{"compound": "Mg-Hf co-doped wurtzite AlN with 16.7% Mg and 16.7% Hf on the cation sites", "system": "(0001) film, -2% biaxial strain, one Al32Mg8Hf8N48 SQS", "method": "r2SCAN+rVV10", "average Z*_Born(N) for directions perpendicular to c [e]": -2.63, "mean BEC of N along c [e]": -2.79}
{"compound": "Zn-Ta co-doped wurtzite GaN with 4.17% Zn and 2.08% Ta on the cation sites", "system": "cell and ions relaxed to zero stress, single Ga45Zn2TaN48 SQS cell", "method": "r2SCAN+rVV10", "average Z*_Born(N) for directions perpendicular to c [e]": -2.64, "mean BEC of N along c [e]": -2.79}
{"compound": "wurtzite-type Al0.67Sc0.33N with boron substituted on 16.7% of the cation sites", "system": "(0001) film, +1% biaxial strain, one Al24Sc16B8N48 SQS", "method": "r2SCAN+rVV10", "average Z*_Born(N) for directions perpendicular to c [e]": -2.80, "mean BEC of N along c [e]": -2.93}
{"compound": "wurtzite GaN with Ca on 16.7% of the cation sites and Hf on 16.7% of the cation sites", "system": "(0001) film at +2% biaxial strain, one quasi-random Ga32Ca8Hf8N48 cell", "method": "r2SCAN+rVV10", "average Z*_Born(N) for directions perpendicular to c [e]": -2.78, "mean BEC of N along c [e]": -2.93}